{"formula": "KCuPO4", "sg": "P21", "xc": "HSE06", "calculated band gap E_g [eV]": 3.84}
{"formula": "C₁₄H₁₄N₈NiO₂", "sg": "P2₁/c, No. 14", "xc": "HSE06", "calculated band gap E_g [eV]": 2.89}
{"formula": "irarsite (IrAsS)", "sg": "P2₁3, No. 198", "xc": "HSE06", "calculated band gap E_g [eV]": 2.46}
{"formula": "Bi2PoO4Se", "sg": "P4/mmm", "xc": "HSE06", "calculated band gap E_g [eV]": 1.24}
{"formula": "NaTlZnI₄", "sg": "P2₁/m, No. 11", "xc": "r²SCAN+rVV10", "calculated band gap E_g [eV]": 3.16}
{"formula": "Sr₂Cu₂SbAs", "sg": "P6̄m2, No. 187", "xc": "HSE06", "calculated band gap E_g [eV]": 0.35}
{"formula": "Rb₃Ce₂YSe₆", "sg": "C2/m, No. 12", "xc": "HSE06", "calculated band gap E_g [eV]": 2.95}
{"formula": "Li₂MnN₂", "sg": "P3̄m1, No. 164", "xc": "HSE06", "calculated band gap E_g [eV]": 2.08}
{"formula": "Au₃PoO₆", "sg": "C2/m, No. 12", "xc": "HSE06", "calculated band gap E_g [eV]": 1.02}
{"formula": "CsRbTiTe₃", "sg": "C2/m, No. 12", "xc": "HSE06", "calculated band gap E_g [eV]": 1.44}
{"formula": "Ba₄YNp₃O₁₂", "sg": "C2/m, No. 12", "xc": "HSE06", "calculated band gap E_g [eV]": 2.37}
{"formula": "Co3NbO8", "sg": "Cc", "xc": "HSE06", "calculated band gap E_g [eV]": 2.23}